DFT results

Task: estimate the RPBE at r²SCAN's lattice result for Zr on La's site next to interstitial H in hexagonal La2O3 in P-3m1 (charge 0, C1 but nearly Cs symmetry) (remark: the structure may be metastable in r2SCAN).
Answer: average H–La bond length (2 bonds of the defect H, 70-site supercell, single k-point) 2.486 Å